Calculated properties

PBEsol predicts that S2SeTeZn4 (space group P1, triclinic) (P1 configuration, 58% heteroatomic pairs) (remark: doubtful: it includes the strain energy of another functional's geometry) has an E_f of -0.62 eV/atom.
LDA predicts that CuPt (space group P4mm, tetragonal) has a unit-cell edge length a of 2.725 Å, a lattice parameter c of 10.47 Å, a calculated density of 16.58 g/cc, an average nearest-neighbor distance of 2.545 Å, a shortest center-to-vertex distance in the Cu coordination polyhedron of 2.440 Å and a longest Cu bond length in the first coordination shell of 2.725 Å. Experiment gives CuPt (hongshiite, R-3m) a density of 15.75 g/cm³.
MACE-MPA-0 (machine-learned potential) gives Re2ScTaV2 (space group Imm2, orthorhombic) a bulk modulus B0 of 207 GPa.
HSE06@PBE predicts that Pb3HfSn2O9 (space group P4/mmm) (at 10 GPa) has a computed energy band gap of 3.81 eV.
PBEsol gives GeO3Sn (space group Pm-3m, cubic) a volume per atom of 13.2 Å^3/atom.
SevenNet-0 (machine-learned potential) gives HfN4Zr3 (space group C2/m, monoclinic) (ε_[010] = +2.4%, uniaxial) a volume per atom of 12.2 Å^3/atom.
HSE06@PBE gives BaCaSn2O6 (space group P4/mmm) a computed energy band gap of 3.05 eV.
PBE gives Fe4HfTa (space group P-3m1, trigonal) a volume per atom of 13.6 Å^3/atom.